Computed values

At the r²SCAN level, Sb3AlN3P (space group P3m1) shows a DOS near E<sub>F</sub> (about ±0.2 eV) of 0.127 states/eV per atom.

At the OFR2 level, trigonal LaAu<sub>2</sub>AgAl<sub>2</sub> (space group P-3m1, #164) shows a DOS near E<sub>F</sub> (about ±0.2 eV) of 0.492 states/eV per atom.

At the SevenNet-l3i5+D3(BJ) (machine-learned potential) level, trigonal Na<sub>6</sub>OSe<sub>2</sub> (space group P-3m1, #164) (remark: without LO-TO splitting) shows a highest phonon wavenumber at q = 0 (without LO–TO splitting) of 410 cm⁻¹.

At the PBEsol level, rhombohedral BaMgPdCd (space group R3m, #160) shows an incompressibility of 38 GPa.

According to PBEsol, tetragonal ZrNi<sub>2</sub>Cu (space group I-4m2, #119) has a formation energy from the elements of -0.3 eV/atom.

At the r2SCAN+D3(BJ) level, trigonal AsSI (space group P3m1, #156) shows a volume of 27 A^3/atom.

According to SevenNet-0 (machine-learned potential), Ba3As2P4N8O6 (space group P-1) has a transverse wave speed c<sub>T</sub> in a polycrystalline solid of 2.925 km s⁻¹ and a Debye temperature from elastic wave velocities of 399.4 K.

At the LDA level, hexagonal Nb<sub>2</sub>MoAlC<sub>2</sub> (space group P6<sub>3</sub>mc, #186) shows a volume of 13 A^3/atom.

According to GFN1-xTB (tight binding), TiMo3S2Se6 (space group P3m1) (remark: doubtful: it relaxed to a cell whose proportions differ from the given one's by over 8%) has a calculated minimum direct energy gap of 0.401 eV.

At the r2SCAN0 level, tetragonal Cs<sub>4</sub>GaBr<sub>5</sub> (space group I4, #79) shows a calculated minimum direct energy gap of 5.543 eV.

At the r2SCAN+D4 level, CuPS3 (space group P42/mnm) (at 8 GPa) shows a static ε<sub>r</sub> of 10.

At the r2SCAN+rVV10 level, rhombohedral AlTe (space group R-3m, #166) (+0.75% biaxial strain in the (0001) plane) shows an elastic strain energy of 0.941 meV atom⁻¹ and an average in-plane stress (tensile positive) of 0.647 GPa.

According to r²SCAN, cubic VRhSb (space group F-43m, #216) has a mass per unit volume of 8.274 g/cc, a nearest-neighbor distance averaged over all atoms of 2.619 angstrom, a unit cell dimension a of 6.048 angstrom and an avg. NN distance at the V site (4 neighbors) of 2.619 angstrom.

At the r2SCAN-L level, orthorhombic WRu<sub>2</sub>VC<sub>4</sub> (space group Pmm2, #25) shows a DOS near E<sub>F</sub> (about ±0.2 eV) of 0.216 states/eV per atom.

According to MACE-MPA-0 (machine-learned potential), TaPdSi (space group P-62m) has a formation energy from the elements of -0.6 eV/atom.

According to HSE06, L12 HfPt3 (space group Pm-3m) (-2.25% biaxial strain in the (001) plane, other dimensions held) has a calculated VBM–CBM gap of 0.0 eV.